DFT results

crystal & system & functional & remark & singlet-channel log₁₀[k_∞(100 °C)/(cm³ molecule⁻¹ s⁻¹)] & singlet-channel log₁₀[k_∞(200 °C)/(cm³ molecule⁻¹ s⁻¹)] & singlet-channel log₁₀[k_∞(300 °C)/(cm³ molecule⁻¹ s⁻¹)] & singlet-channel log₁₀[k_∞(400 °C)/(cm³ molecule⁻¹ s⁻¹)] \\
\hline
the gas-phase oxygen transfer Ir(acac) + N2O → IrO(acac) + N2 & acac: acetylacetonate & transition-state theory with Eckart tunneling on PBE0-D3(BJ)//ωB97X-D3(BJ) & the same calculation in ωB97M-V missed its lab check on rates; in ωB97M-V at 300 °C it's limited by collisions, so only an upper bound; needs a change of spin, so may be far slower; overstated, as the saddle lies below the reactants; strong spin-orbit coupling is left out & -9.4 & -9.4 & -9.4 & -9.4 \\